Calculated properties

GaAs, Zn in an interstitial position, charge state +2 by r2SCAN meta-GGA → separation between the zinc atom and each of its 4 nearest arsenic atoms 2.51 angstrom, Zn–As bond-stretching stiffness for each of the 4 As atoms closest to Zn 3.2 eV/Å², separation between the zinc atom and each of its 6 nearest gallium atoms 2.94 angstrom, Zn–Ga bond-stretching stiffness for each of the 6 Ga atoms closest to Zn 1.4 eV/Å²